First-principles data

formula; symmetry; functional; average energy of the polar longitudinal-optic modes [meV]
AgSSe2SrY; Cmcm, No. 63; DFT (r2SCAN); 26
Ag2Ga2GeO6; C2/m, No. 12; DFT (r2SCAN); 67
Ca8N4Se; F-43m, No. 216; DFT (r2SCAN); 44
AsGaSSi; P3m1, No. 156; r2SCAN+rVV10 and r2SCAN; 40
In2Te5; I4/m; r2SCAN+rVV10 and r2SCAN; 18
4H-S2Sn; -; r2SCAN+rVV10 and r2SCAN; 37
BaCuLaS2Se; Cmcm, No. 63; r2SCAN+rVV10 and r2SCAN; 27
AsBa2MgP; Cmc2_1, No. 36; r2SCAN+rVV10 and r2SCAN; 27
BeN4Si2Zn; I-4, No. 82; DFT (r2SCAN); 111
cubic RuSe2; -; DFT (r2SCAN); 36
double perovskite Ba2MgWO6; Fm-3m; DFT (r2SCAN); 68
Ag3O4P; C2/c, No. 15; DFT (r2SCAN); 32
AgLaSSe; R-3m, No. 166; r2SCAN+rVV10 and r2SCAN; 26
Ag2Ba3Te4; C2/m, No. 12; r2SCAN+rVV10 and r2SCAN; 16
Sr2MgS3; Pnma; DFT (r2SCAN); 34
Ca2ZnSbP; P21/m; r2SCAN+rVV10 and r2SCAN; 28